DFT results

Compound & Method & log10 of the forward rate constant in s⁻¹ at 200 °C & log10 of the forward rate constant in s⁻¹ at 300 °C & log10 of the forward rate constant in s⁻¹ at 400 °C & log10 of the backward rate constant in site⁻¹ s⁻¹ at 300 °C and unit coverages \\
\hline
elementary step CH$_3$C(CH)C(CH$_2$)CH$_3$* + * → CH$_3$C(C)C(CH$_2$)CH$_3$* + H* on Ru(0001) & harmonic transition-state theory on RPBE//rev-vdW-DF2 & 11.4 & 11.7 & 12.0 & 8.1 \\